First-principles data

1. diamond cubic elemental silicon in Fd-3m, no. 227, N-Sn pair (N_Si–Sn_Si), charge 0, spin 1/2, about C3v symmetry, nucleus: Sn with 3 Si at 2.54 Å and 1 N at 2.84 Å, part of the defect and with the most spin: HSE integrated spin magnetization in the atom's Voronoi volume 0.358 electrons, net s-electron spin within the atom's projector augmented-wave sphere 0.057 electrons, p-orbital spin population in the atom's PAW sphere 0.182 electrons, d-orbital spin population in the atom's PAW sphere -0.002 electrons, f component of the site's PAW-sphere spin magnetisation 0.001 electrons
2. InGaZnO4 with an amorphous structure, In atom (with a share of the trapped electrons; neighbours O at 2.06, 2.31, 2.31 and 2.38 Å; nearest metal Zn at 2.86 Å; 1.63 Å from the defect) at an O vacancy (charge 0; the missing O was bonded to 3 In and 1 Zn; nearest metals Zn at 1.6 Å, In at 1.6 Å, In at 2.3 Å, In at 2.5 Å and Ga at 3.6 Å): r²SCAN ΔSCF (remark: not checked against measurements; a learned potential made the glass) core-electron binding energy shift ΔCEBE of In 3d from the In mean in the defect-free film 0.09 eV
3. imidazole adsorbed on bare θ-TaN(0001), ending in Ta, associative (non-dissociative) adsorption at 1.12 nm⁻²: rev-vdW-DF2 (remark: the same calculation in r2SCAN+rVV10 missed its lab check; the surface is metastable, as it has a lower form) adsorption energy, defined as E(adsorbate/surface) − E(surface) − E(free adsorbate) -3.22 eV
4. adsorbate-free C54-TiSi2(001) with respect to amorphous SiO2 with 4.1 surface OH groups/nm², initial uptake of tricarbonyl(trimethylenemethane)ruthenium after the inhibitor acetylacetone (enol) (100 Pa; a full layer wherever it stays), p_precursor = 10 Pa: transition-state theory on r²SCAN+rVV10 (no better than guessing on published processes) (remark: this method missed its lab check on sticking probabilities; first steps on ideal surfaces, not a film's selectivity; one patch of a glass that a learned potential made; the limits are for a further step that takes 1 s or no time; the reference surface relaxed to a lower form; the slab has a lower form; this approach missed its lab check on selectivity; uptake on TiSi2(001) is rough) lower-bound log₁₀ uptake-rate ratio, TiSi2(001)/SiO2, at 150 °C -24.7, lower-bound log₁₀ uptake-rate ratio, TiSi2(001)/SiO2, at 250 °C -20.1, lower-bound log₁₀ uptake-rate ratio, TiSi2(001)/SiO2, at 350 °C -17.0, upper limit of log10 of the uptake rate on TiSi2(001) over that on SiO2 at 150 °C -18.8, upper limit of log10 of the uptake rate on TiSi2(001) over that on SiO2 at 250 °C -13.9, upper limit of log10 of the uptake rate on TiSi2(001) over that on SiO2 at 350 °C -9.7
5. 180° domain wall on (010) in ferroelectric orthorhombic Pca2_1 HfO2 with W substituted for Hf at the wall, unflipped tetragonal distortion, zero polar-layer shift across the wall, q = +2, defect at x = 0, y = 0, z = 0 of the nonpolar parent cell, areal density 1/(53 Å²) on the wall, wall migration with oxygen remaining in the same tetrahedral hole: r²SCAN on r²SCAN+rVV10 geometries (remark: not checked against measurements; uncorrected for its images' field, which can attract the wall) Eb (wall step through the defect, easier direction) 0.440 eV, activation energy of the single wall step that crosses the defect, taken in the harder direction 0.729 eV, overall barrier to wall passage through the defect, lower-barrier direction 0.939 eV, maximum cumulative energy rise as the domain wall passes the defect, harder direction 0.940 eV
6. rock salt Al0.75Sc0.25N with P on 8.33% of the anion sites, 0 GPa, Al36Sc12P4N44 quasirandom supercell, single configuration: r²SCAN (remark: the same calculation in HSE06 missed its lab check) calculated band gap (counting any defect levels) 1.4 eV
7. SiBrCl2(a) → SiBrCl(a) + Cl(a) on the Si-terminated (10-12) face of NbSi2: RPBE//rev-vdW-DF2 ETS − EIS, with the adsorbed reactant as initial state 0.27 eV
8. Si(001)-(2×1) with no spectator adsorbates around the reaction site, reaction H* + H* → H2(g) (recombinative desorption) at neighbouring atoms of two dimers in one row (Si-H and C-H), surface supercell of 2.36 nm²: r²SCAN+rVV10 (remark: this method missed its lab check on barriers; a state with two lone dangling bonds may have a lower, spin-polarized form) forward activation energy 2.88 eV, ΔE‡_rev (adsorbed products) 0.92 eV
9. VSi2 in P6222, (10-11) surface, outer planes as cut: V/VSi/Si/Si2 at depths of 0.0/0.6/1.1/1.7 Å: r²SCAN+rVV10//rev-vdW-DF2 (remark: not checked against measurements) WF 3.9 eV [lab value: VSi2 (P6222): work function 3.2 eV (298 K)]
10. OH adsorbed on β-Si3N4(0001) with 6.0 OH and 6.0 NH per nm², associative (non-dissociative) adsorption at 0.67 nm⁻²: r²SCAN+rVV10 (remark: a self-trapped state could be lower; the gap nearly closes, so it's sensitive to the cell and method; the surface is metastable, as it has a lower form; at best metastable, as a reacted form is lower in r2SCAN+rVV10) net atoms-in-molecules (Bader) charge on the adsorbate -0.68 e, ΔE_vac on adsorption 0.16 eV, unsigned net spin moment of the adsorbate by Hirshfeld population analysis 0.00 μ_B
11. dissociation of adsorbed WO2I into WOI* and O* on Si-terminated t-WSi2(112) (tetragonal): optB88-vdW//rev-vdW-DF2 (remark: this method puts whole depositions too far uphill; the surface itself rearranges) reaction energy relative to isolated adsorbed species, without coadsorbate interactions 0.09 eV
12. a-HfO2/a-InGa3Zn2O8 stack, Zn atom (bonded to 4 O at 1.90 to 2.02 Å; 6.2 Å into the amorphous InGa3Zn2O8 from the interface) in a stack: HSE06 ΔSCF (remark: atoms' shifts narrowly missed their lab check; one small model of the interface) Zn 2p core-level shift with respect to the mean binding energy in the a-InGa3Zn2O8 interior -0.45 eV